Simulation summary

formula  space group  case  functional  result
La2STeH2  P-3m1, no. 164  uniaxial [1-100] strain of +1%  PBEsol  volume 19.6 Å³/atom
TaSn  F-43m  -  PBEsol  volume 30.3 Å³/atom
Li2SrCaMg2Si2N6  C2, no. 5  -  r²SCAN+rVV10  calculated band gap 3.51 eV
RbCuMgS2  Cmme, no. 67  -  TM  volume 23.1 Å³/atom